The etch step (*O)2SiF2 + HF(g) + MeOH(g) → (*O)SiF3 + *OH + CH3OH(g) (HF breaking the Si-O back bond, with MeOH as the proton's relay) on α-quartz SiO2(0001) surface with 9.7 geminal OH groups per nm² (simulation box with 1.44 nm² in-plane area) was studied in HSE06-D3(BJ)//r2SCAN+rVV10 (remark: r2SCAN+rVV10 missed its lab check on barriers; a higher saddle may lie on the way; a lower path may exist), where its ΔE‡ relative to the adsorbed reactants equals 1.74 eV, its E_TS (relative to separated reactants) equals 0.33 eV, its E_a,rev (from adsorbed products) equals 0.70 eV and its max(E_later − E_earlier) over all pairs of states on the reaction pathway, desorption included equals 1.74 eV.